Calculated properties

alpha-aluminum oxide, silicon incorporated on the aluminum sublattice, charge -1
functional: PBEsol
nearest-neighbor Si–O distance: 1.98 Å
Si–O distance to the 2nd nearest O atom: 1.99 Å
distance between Si and its 3rd closest O neighbor: 2.06 Å
distance between Si and its 4th closest O neighbour: 2.25 Å
d(Si–O) for the 5th–6th nearest O atoms: 2.31 Å